1. Pt3Al (space group Pm-3m), -1.6% biaxial strain in the (110) plane: DFT-r2SCAN density of states within about 0.2 eV of the Fermi energy 0.628 states/eV per atom, Fermi velocity averaged over the Fermi surface 4.077 10⁵ m/s, E<sub>strained</sub> − E<sub>unstrained</sub> 10.04 meV/atom, average in-plane stress (σ<sub>xx</sub> + σ<sub>yy</sub>)/2 (tensile > 0) -6.839 GPa
2. orthorhombic FeWB<sub>4</sub> (iron tungsten boride) (space group Immm): DFT-r2SCAN density of states within about 0.2 eV of the Fermi energy 0.376 states/eV per atom, spin polarisation of the electronic states near the Fermi level -8.32 %, maximum site-projected spin moment 3.175 μ_B
3. BePd2 (space group I4/mmm): DFT-PBEsol density of states within about 0.2 eV of the Fermi energy 0.330 states/eV per atom, Fermi velocity averaged over the Fermi surface 7.957 10⁵ m/s, intraband plasma frequency ω<sub>p</sub> (isotropic average) 7.036 eV, ω<sub>p</sub> (basal plane) 7.347 eV, unscreened plasma frequency along c 6.369 eV, ⟨ρλ⟩ (orientational average) 8.599 10⁻¹⁶ Ω m²
4. TiNiPtAl (space group F-43m), at 8 GPa: vdW-DF-cx density of states within about 0.2 eV of the Fermi energy 0.820 states/eV per atom, Fermi velocity averaged over the Fermi surface 3.016 10⁵ m/s
5. orthorhombic WRu<sub>2</sub>Cu intermetallic (space group Pmmm): DFT-PBEsol density of states within about 0.2 eV of the Fermi energy 0.546 states/eV per atom, Fermi velocity averaged over the Fermi surface 3.590 10⁵ m/s, G<sub>VRH</sub> 108.8 GPa, polycrystalline Young's modulus (Hill) 290.1 GPa, intraband plasma frequency ω<sub>p</sub> (isotropic average) 4.080 eV, ω<sub>p</sub> (basal plane) 4.559 eV
6. cubic HfRuRhIn intermetallic (space group F-43m): HISS density of states within about 0.2 eV of the Fermi energy 0.064 states/eV per atom
7. trigonal GeSnS<sub>3</sub>Te (space group P3m1), (0001) in-plane biaxial strain of -1.5%: TM density of states within about 0.2 eV of the Fermi energy 0.334 states/eV per atom
8. tetragonal VTa<sub>2</sub>Mo intermetallic (space group P4/mmm): LDA (VWN)+SOC density of states within about 0.2 eV of the Fermi energy 1.194 states/eV per atom, Fermi velocity averaged over the Fermi surface 4.551 10⁵ m/s
9. tetragonal FeCo<sub>2</sub>NiN (iron cobalt nickel nitride) (space group P4/mmm), lattice fixed to that of FeCo<sub>2</sub>PdN: rVV10 density of states within about 0.2 eV of the Fermi energy 0.999 states/eV per atom, spin polarisation of the electronic states near the Fermi level -69.11 %, maximum site-projected spin moment 2.622 μ_B
10. hexagonal Ti<sub>2</sub>PtPdIn<sub>2</sub> intermetallic (space group P-6m2): DFT-r2SCAN density of states within about 0.2 eV of the Fermi energy 0.674 states/eV per atom, intraband plasma frequency ω<sub>p</sub> (isotropic average) 4.717 eV, ω<sub>p</sub> (basal plane) 3.125 eV, unscreened plasma frequency along c 6.871 eV, ⟨ρλ⟩ (orientational average) 11.11 10⁻¹⁶ Ω m², ρλ perpendicular to the c-axis 23.23 10⁻¹⁶ Ω m²
11. rhombohedral Be<sub>4</sub>GeSn (space group R-3m): DFT-r2SCAN density of states within about 0.2 eV of the Fermi energy 0.132 states/eV per atom
12. orthorhombic Sc<sub>3</sub>P<sub>2</sub>Se (space group Immm), lattice fixed to that of Sc<sub>3</sub>As<sub>2</sub>Se: DFT-HSE06 density of states within about 0.2 eV of the Fermi energy 0.257 states/eV per atom
13. orthorhombic ZrPd<sub>3</sub>Au<sub>2</sub> intermetallic (space group Cmmm), (001) in-plane biaxial strain of -1%: DFT-r2SCAN density of states within about 0.2 eV of the Fermi energy 0.339 states/eV per atom, E<sub>strained</sub> − E<sub>unstrained</sub> 2.147 meV/atom, average in-plane stress (σ<sub>xx</sub> + σ<sub>yy</sub>)/2 (tensile > 0) -2.086 GPa
14. cubic Nb<sub>3</sub>AsN (space group Pm-3m): r2SCAN+D3(BJ)-ATM+SOC density of states within about 0.2 eV of the Fermi energy 0.338 states/eV per atom
15. orthorhombic ZrCuGaAl intermetallic (space group Pmmm): SCAN density of states within about 0.2 eV of the Fermi energy 0.353 states/eV per atom, Fermi velocity averaged over the Fermi surface 5.989 10⁵ m/s
16. tetragonal Ge<sub>2</sub>Si (space group I4/mcm): r2SCAN+SOC density of states within about 0.2 eV of the Fermi energy 0.361 states/eV per atom
17. cubic HfNb<sub>3</sub>CN<sub>3</sub> (space group Pm-3m): DFT-PBEsol density of states within about 0.2 eV of the Fermi energy 0.456 states/eV per atom, G<sub>VRH</sub> 170.8 GPa, polycrystalline Young's modulus (Hill) 435.2 GPa, elastic stiffness c11 670.9 GPa, elastic stiffness c12 145.1 GPa, elastic stiffness c44 127.2 GPa
18. SrPd2P4 (space group I4/mmm): DFT-HSE06 density of states within about 0.2 eV of the Fermi energy 0.066 states/eV per atom, G<sub>VRH</sub> 41.27 GPa, polycrystalline Young's modulus (Hill) 108.7 GPa, elastic stiffness c11 196.9 GPa, elastic stiffness c12 39.21 GPa, elastic stiffness c13 63.86 GPa
19. orthorhombic PtNO<sub>2</sub>F<sub>6</sub> (space group Cmmm), at 3 gigapascals: r2SCAN+D3(BJ) density of states within about 0.2 eV of the Fermi energy 0.521 states/eV per atom, spin polarisation of the electronic states near the Fermi level -93.65 %, maximum site-projected spin moment 0.412 μ_B
20. tetragonal TiCuAl<sub>2</sub> intermetallic (space group P4/mmm): LAK density of states within about 0.2 eV of the Fermi energy 0.431 states/eV per atom, Fermi velocity averaged over the Fermi surface 5.007 10⁵ m/s
21. V3WRu2 (space group P4/mmm): DFT-PBEsol density of states within about 0.2 eV of the Fermi energy 0.964 states/eV per atom, G<sub>VRH</sub> 112.4 GPa, polycrystalline Young's modulus (Hill) 296.2 GPa, elastic stiffness c11 434.5 GPa, elastic stiffness c12 199.6 GPa, elastic stiffness c13 182.3 GPa
22. orthorhombic La<sub>2</sub>AuAg<sub>3</sub> intermetallic (space group Pmm2), at 2 gigapascals: DFT (LDA) density of states within about 0.2 eV of the Fermi energy 0.839 states/eV per atom
23. trigonal IST (In<sub>3</sub>SbTe<sub>2</sub>) (space group P-3m1): DFT (LDA) density of states within about 0.2 eV of the Fermi energy 0.300 states/eV per atom
24. Pt8Sn (space group I4/mmm): AM05 density of states within about 0.2 eV of the Fermi energy 1.011 states/eV per atom